First-principles data

Task: estimate the PET-OMat-S (machine-learned potential) result for Zr4AsN2S [P-6m2].
Answer: GH 98.34 GPa, Hill Young's modulus EH 246.1 GPa, elastic tensor component C11 265.0 GPa, elastic tensor component C12 96.76 GPa, elastic tensor component C13 117.2 GPa and elastic tensor component C33 299.8 GPa

Task: estimate the hybrid DFT (HSE06) result for Ga4AlBAs4Sb2 [Cm].
Answer: GH 48.35 GPa, Hill Young's modulus EH 118.6 GPa, energy of mixing ΔE_mix (reference states: Ga2BAs2Sb and Ga2AlAs2Sb, both in space group Imm2) 19.35 meV atom⁻¹, ν (Hill average) 0.227, Vickers hardness HV from an empirical formula 7.301 GPa and longitudinal wave velocity of the polycrystalline aggregate 5.140 km/s

Task: estimate the PET-OMat-S (machine-learned potential) result for MgPb7Se8 [C2/m].
Answer: GH 22.71 GPa, Hill Young's modulus EH 58.00 GPa and ν (Hill average) 0.277

Task: estimate the SevenNet-0 (machine-learned potential) result for ZrAuIn [P63/mmc].
Answer: GH 6.13 GPa, Hill Young's modulus EH 18.02 GPa, elastic tensor component C11 118.8 GPa, elastic tensor component C12 117.0 GPa, elastic tensor component C13 75.03 GPa and elastic tensor component C33 137.5 GPa

Task: estimate the DFT (PBEsol) result for chalcopyrite ZnSiP2 [I-42d].
Answer: GH 55.38 GPa, Hill Young's modulus EH 138.6 GPa, elastic tensor component C11 144.1 GPa, elastic tensor component C12 64.40 GPa, elastic tensor component C13 68.65 GPa and elastic tensor component C33 142.4 GPa

Q: What does SevenNet-l3i5 (machine-learned potential) give for Zr6C3N2 [C2/m]?
A: The GH is 106.0 GPa, the Hill Young's modulus EH is 267.4 GPa, the ν (Hill average) is 0.261, the longitudinal wave velocity of the polycrystalline aggregate is 7.068 km/s, the transverse acoustic velocity vT in polycrystalline form is 4.018 km/s and the elastic Debye temperature θD is 551.0 K.

Q: What does MACE-MPA-0+D3(BJ) (machine-learned potential) give for InAl3P3Sb [Pm]?
A: The GH is 33.04 GPa, the Hill Young's modulus EH is 87.46 GPa, the ω_max(Γ) of the simulation cell is 432.4 1/cm, the ν (Hill average) is 0.323, the Vickers hardness HV from an empirical formula is 4.990 GPa and the longitudinal wave velocity of the polycrystalline aggregate is 5.890 km/s.

Task: estimate the PET-OMAD-S (machine-learned potential) result for NaTaN2 [I-42d].
Answer: GH 34.83 GPa, Hill Young's modulus EH 89.17 GPa, elastic tensor component C11 112.4 GPa, elastic tensor component C12 34.37 GPa, elastic tensor component C13 54.98 GPa and elastic tensor component C33 94.83 GPa

Q: What does MACE-MPA-0+D3(BJ) (machine-learned potential) give for Sr8S2TeSe5 [Immm]?
A: The GH is 29.93 GPa, the Hill Young's modulus EH is 73.64 GPa, the ω_max(Γ) of the simulation cell is 195.0 1/cm, the energy of mixing ΔE_mix (reference states: Sr4SSe3 and Sr4STe3, both in space group Cmmm) is 6.133 meV atom⁻¹, the ν (Hill average) is 0.230 and the longitudinal wave velocity of the polycrystalline aggregate is 4.380 km/s.

Task: estimate the EAM (force field) result for Co21Ni2Pt [Immm].
Answer: GH 60.83 GPa, Hill Young's modulus EH 163.8 GPa, ω_max(Γ) of the simulation cell 312.9 1/cm, energy of mixing ΔE_mix (reference states: Co7Pt and Co7Ni, both in space group Fm-3m) -2.025 meV atom⁻¹, ν (Hill average) 0.346 and longitudinal wave velocity of the polycrystalline aggregate 5.209 km/s

Task: estimate the PET-OMat-S (machine-learned potential) result for ordered Hf0.375Ti0.625Si [Pm].
Answer: GH 91.01 GPa, Hill Young's modulus EH 226.4 GPa and ν (Hill average) 0.244

Q: What does SevenNet-0 (machine-learned potential) give for Pd3Pt3AlIn [C2/m]?
A: The GH is 47.15 GPa, the Hill Young's modulus EH is 130.4 GPa, the ω_max(Γ) of the simulation cell is 185.6 1/cm, the energy of mixing ΔE_mix (reference states: Pd6AlIn and Pt6AlIn, both in space group Fm-3m) is -26.54 meV atom⁻¹, the ν (Hill average) is 0.383 and the longitudinal wave velocity of the polycrystalline aggregate is 4.260 km/s.

Task: estimate the PET-MAD-S 1.6 (machine-learned potential) result for Li2TeF6 [P-31m].
Answer: GH 34.91 GPa, Hill Young's modulus EH 87.37 GPa, elastic tensor component C11 96.18 GPa, elastic tensor component C12 32.91 GPa, elastic tensor component C13 42.72 GPa and elastic tensor component C33 98.90 GPa

Task: estimate the PET-OMAD-S (machine-learned potential) result for CaSc2In3 [P4/mmm].
Answer: GH 18.99 GPa, Hill Young's modulus EH 51.07 GPa, elastic tensor component C11 59.10 GPa, elastic tensor component C12 49.74 GPa, elastic tensor component C13 53.91 GPa and elastic tensor component C33 62.56 GPa

Q: What does MACE-MPA-0 (machine-learned potential) give for ZnCdSnGeAs4 [P1]?
A: The GH is 19.81 GPa, the Hill Young's modulus EH is 53.03 GPa, the ω_max(Γ) of the simulation cell is 237.2 1/cm, the energy of mixing ΔE_mix (reference states: ZnCdGe2As4 and ZnCdSn2As4, both in space group P1) is 4.053 meV atom⁻¹, the ν (Hill average) is 0.338 and the longitudinal wave velocity of the polycrystalline aggregate is 3.924 km/s.

Q: What does PET-OMAD-S (machine-learned potential) give for Cs2GeCl4Br2 [I4/mmm]?
A: The GH is 6.55 GPa, the Hill Young's modulus EH is 16.39 GPa, the elastic tensor component C11 is 21.63 GPa, the elastic tensor component C12 is 5.54 GPa, the elastic tensor component C13 is 7.46 GPa and the elastic tensor component C33 is 15.20 GPa.